Calculated properties

crystal & space group & system & observed & functional & remark & result \\
\hline
Rh(acac)3* + O* → Rh(CH$_{3}$C(O)CHC(CH$_{2}$)O)(acac)2* + OH* on Rh(111) & - & acac: acetylacetonate & - & harmonic transition-state theory on optB88-vdW//rev-vdW-DF2 & the same calculation in rev-vdW-DF2 missed its lab check on barriers; the barrier may be too low, as DFT didn't follow the whole path & 200 °C forward rate constant per site at unit coverages, log10(k/s⁻¹) 3.2; 300 °C forward rate constant per site at unit coverages, log10(k/s⁻¹) 4.9; 400 °C forward rate constant per site at unit coverages, log10(k/s⁻¹) 6.1; log10 k$_{b}$ (s⁻¹ per site, unit coverages) at 300 °C -1.8 \\
clean monoclinic HfO$_{2}$(-111) & - & reaction SiMe3(NMe2) → SiMe3* + NMe2* (dissociative adsorption), 1.31 nm² cell & - & RPBE//r²SCAN+rVV10 & r2SCAN+rVV10 missed its lab check on barriers & E$_{a}$ from the adsorbed state 0.81 eV; ΔE$_{TS}$ with reactants at infinite separation as reference 1.11 eV; activation energy for the back reaction 0.58 eV; overall reaction barrier, maximum energy rise from any state to a subsequent state 1.11 eV \\
bare (001) face of TiSi$_{2}$ in the C54 structure (Strukturbericht notation) & - & MoO2Cl2 adsorbed on a full inhibitor layer of (dimethylamino)trimethylsilane (bound by SiMe3(NMe2) → SiC3H9* + C2H6N*; 1.3 per nm²), 1.57 nm² cell & - & transition-state theory on rev-vdW-DF2//r²SCAN+rVV10 & not checked against measurements; the slab has a lower form; with estimated vibrations & k$_{B}$ T² d ln k$_{des}$/dT for molecular desorption at 400 °C 4.46 eV; log10(k$_{des}$/s⁻¹) for molecular desorption at 250 °C -23.7; log10(k$_{des}$/s⁻¹) for molecular desorption at 400 °C -14.1; log10(k$_{des}$/s⁻¹) for molecular desorption at 550 °C -8.1 \\
Be-doped zincblende AlN (12.5% cation substitution) with charge-compensating vacancies on 4.17% of the N sites & - & stress-free, one quasi-random Al42Be6N46 cell & - & DFT-r2SCAN & not checked against measurements & energy relative to the wurtzite phase 86.4 meV per formula unit \\
H$_{2}$S on am-SiO$_{2}$ with a surface OH concentration of 4.1×10¹⁴ cm⁻² & - & coverage 0.69 per nm², intact & - & RPA@PBEsol//r²SCAN+rVV10 & the same calculation in CCSD(T)-corrected RPA+rSE missed its lab check; one small patch, and a learned potential made the glass; the surface is metastable, as it has a lower form & adsorption energy E$_{ads}$ (negative = exothermic) -0.37 eV \\
coherently strained Zn on Ta(110) & - & - & - & RPBE & the same calculation in r2SCAN+rVV10 missed its lab check on wetting & ΔE per atom for adding monolayer 1 from unstrained bulk metal (< 0 for wetting) -0.54 eV; energy per atom to add ML 2, referenced to strain-free bulk metal -0.01 eV; energy per atom to add ML 3, referenced to strain-free bulk metal 0.02 eV; formation energy of the first monolayer per unit area, from the bulk metal and the bare substrate -1.10 J m-2; adsorption energy per atom of the first monolayer, free-atom reference (positive = exothermic) 1.28 eV; subsurface burial energy of the first monolayer, per atom (negative if burial is favored) 1.12 eV \\
reaction MoCl$_{5}$* + Si* → MoCl$_{4}$* + SiCl* on the Mo(321) surface & - & - & - & RPBE//rev-vdW-DF2 & this method puts whole depositions too far uphill & energy change of the surface reaction, each species adsorbed on its own -0.04 eV \\
Ni$_{2}$Si & Pnma, orthorhombic & (102) surface plane, outer planes as cut: Ni/Ni/Ni2/Ni2 at depths of 0.0/0.5/0.9/1.2 Å, axes: 5.0 × 3.7 × 7.0 Å & Ni2Si (Pnma): work function 4.94 eV & r²SCAN+rVV10//rev-vdW-DF2 & not checked against measurements & WF 4.57 eV \\
bare Ru(0001) versus amorphous Si3N4 with 4.3 NH2 and 4.3 NH per nm² & - & initial uptake of bis(ethylcyclopentadienyl)ruthenium after the inhibitor (dimethylamino)trimethylsilane (100 Pa; a full layer wherever it stays), precursor at 10 Pa & - & transition-state theory on rev-vdW-DF2//r²SCAN+rVV10 (no better than guessing on published processes) & this method missed its lab check on sticking probabilities; first steps on ideal surfaces, not a film's selectivity; one patch of a glass that a learned potential made; the slab has a lower form; this approach missed its lab check on selectivity; uptake on Ru(0001) is rough; uptake on Si3N4 is rough & log10[uptake rate on Ru(0001) / uptake rate on Si$_{3}$N$_{4}$] at 150 °C 17.4; log10[uptake rate on Ru(0001) / uptake rate on Si$_{3}$N$_{4}$] at 250 °C 14.0; log10[uptake rate on Ru(0001) / uptake rate on Si$_{3}$N$_{4}$] at 350 °C 11.6 \\
reaction cyclo[C(CH2CH3)(O)CHCHCHCHCH]* → PhEt* + O* on Ru(0001) & - & PhEt: ethylbenzene & - & harmonic transition-state theory on rev-vdW-DF2 & this method missed its lab check on barriers & log10(k$_{f}$/s⁻¹) at 200 °C 9.3; log10(k$_{f}$/s⁻¹) at 300 °C 10.0; log10(k$_{f}$/s⁻¹) at 400 °C 10.4; log10 k$_{b}$ (s⁻¹ per site, unit coverages) at 300 °C -3.3 \\
reaction of HF with Si(NH$_{2}$)$_{3}$–CH$_{2}$SiH$_{3}$ (model compound for SiCN) that cleaves the Si–C linkage in aqueous solution & - & 3 further explicit waters, etchant at 1 mol/L, associative path & - & ωB97M-V/C-PCM//B3LYP-D4 & this method missed its lab check; probably overstates the barrier, as another protonated group would leave first & maximum Gibbs energy rise from the reactants or any on- or off-path minimum to a later transition state at 25 °C 119.7 kJ/mol; log10(k$_{Eyring}$/s⁻¹) per bond at 25 °C with 1 mol/L etchant -8.2 \\
wurtzite Ga$_{0.75}$Sc$_{0.25}$N containing 8.33 at.% lutetium relative to total cations & - & stress-free, one quasi-random Ga32Sc12Lu4N48 cell, lowest unconstrained path found for polarization reversal in 48 formula units & - & HSE06 on r²SCAN+rVV10 geometries & not checked against measurements & barrier height for polarization switching 75.5 meV per formula unit \\
gas-phase reaction Li(dmap) + H2O → Li(OH) + Hdmap & - & dmap: 1-dimethylamino-2-propoxo & - & ωB97M(2)//PBE0-D3(BJ) & not checked against measurements; the saddle lies below the separated products; the reactants first form a complex; the barrier from the reactants' complex may be much higher & ΔH^‡ at 298 K for one step, referenced to isolated reactants -83.9 kJ/mol \\
isolated slab with 8 metal-atom layers built from bulk P42/nmc ZrO$_{2}$ in the (112) orientation & - & indexed on a 3.6 × 3.6 × 5.2 Å cell, with 4 H2O taken up on each face per 37 Å² cell & - & one-shot HSE06 on r²SCAN+rVV10 orbitals and geometries & not checked against measurements; it may have no barrier to the lower form; only metastable & energy with respect to the bulk monoclinic (P21/c) phase and isolated H$_{2}$O at 0 K -16.8 meV per cation \\
clean W(110) surface & - & pentakis(dimethylamido)tantalum adsorbed on a full inhibitor layer of aniline (bound by aniline → C6H6N* + ½ H2; 2.0 per nm²), less one molecule per cell,, 1.48 nm² cell, gas at 10 Pa & - & transition-state theory on r²SCAN+rVV10 & not checked against measurements; with estimated vibrations & log10 of the equilibrium site occupancy (fraction of sites) by the intact molecule at 250 °C, neglecting reactions -4.6 \\
non-crystalline TiO$_{2}$ with 4.1 surface OH groups per square nanometer & - & reaction C2H3O2* + H2O → AcOH + OH* at a full inhibitor layer of acetic acid (bound by AcOH + OH* → C2H3O2* + H2O; 4.1 per nm²), 1.46 nm² cell, gas at 10 Pa & - & transition-state theory on ωB97M-V//r²SCAN+rVV10 & r2SCAN+rVV10 missed its lab check on layers' densities and losses; includes a rearrangement of the surface; one patch of a glass that a learned potential made; the loss may only thin the layer & log10(r$_{net}$ / s⁻¹) per site at 150 °C, competing reactions neglected -1.4; log10(r$_{net}$ / s⁻¹) per site at 250 °C, competing reactions neglected 0.1; log10(r$_{net}$ / s⁻¹) per site at 350 °C, competing reactions neglected 1.1; log10(r$_{net}$ / s⁻¹) per site at 450 °C, competing reactions neglected 1.8 \\
strontium-doped HfO$_{2}$, monoclinic P21/c polymorph, 6.25% cation-site substitution, 3.12% of O sites vacant as compensation & - & clamped to the polar phase's (111) plane at 0% biaxial strain, in its own lowest orientation, one quasi-random Hf30Sr2O62 cell & - & r²SCAN+rVV10 & the monoclinic phase is strongly distorted & effective coordination number of strontium 6.2; mean bond length around Sr 2.441 Å; effective coordination number of hafnium 6.1; mean bond length around Hf 2.112 Å; effective coordination number of oxygen 3.1; mean bond length around O 2.119 Å \\
wurtzite Al0.83Sc0.17N with Gd on 12.5% of the cation sites & - & stress-free, one quasi-random Al34Sc8Gd6N48 cell, single domain & - & r²SCAN+rVV10 & - & clamped-ion contribution to the piezoelectric constant e33 -0.53 C/m2; e33^int 2.69 C/m2; clamped-ion C33 372 GPa \\
gas-phase dissociative electron attachment e⁻ + Ru(EtCp)Me(CO)2 → Ru(EtCp)(CO)2 + CH3⁻ & - & - & - & PBE0-D3(BJ)//ωB97X-D3(BJ) & not checked against measurements & thermodynamic threshold energy at 0 K 2.34 eV \\
H + Au system (two neutral atoms in free space) & - & lowest electronic state found, head-on collision, by centre-of-mass energy & - & scalar-relativistic Hartree-Fock & not checked against measurements & turning-point distance for a collision energy of 1000 eV 0.2261 Å; turning-point distance for a collision energy of 3000 eV 0.132 Å \\
clean monoclinic ZrO$_{2}$(-111) surface & - & reaction Zr(OCH3)2* + CH3OH(g) → Zr(OCH3)3* + H* (on O) at a top Zr atom (originally bonded to 6 O), 1.33 nm² cell & - & r²SCAN+rVV10 & not checked against measurements; a state may be metastable & ΔE of ligand uptake -1.10 eV \\
RuCp2 adsorbed on bare Cu(111) & - & coverage 1.14 per nm², intact & - & r²SCAN+rVV10 & - & shortest C_ads–Cu_surf bond distance 2.77 Å \\
gaseous NiF(dmap) & - & name: (1-dimethylamino-2-propoxo)fluoronickel & - & PBE0-D3(BJ)//ωB97X-D3(BJ) & not checked against measurements; the double hybrid and the other functionals disagree & EA_vert 0.40 eV \\
Si0.5Ge0.5(100)-(2×1), with one H on each dimer atom & - & reaction Si-H* + BCl3 → Si-BCl2* + HCl (ligand exchange on a hydrogen-ended surface), 1.22 nm² cell & - & RPBE//r²SCAN+rVV10 & not checked against measurements; one random arrangement of the alloy & E$_{a}$ from the adsorbed state 1.70 eV; ΔE$_{TS}$ with reactants at infinite separation as reference 1.91 eV; barrier for the back reaction of the adsorbed products 0.94 eV; overall activation energy, largest rise from any state to a later one, with desorption included 1.91 eV \\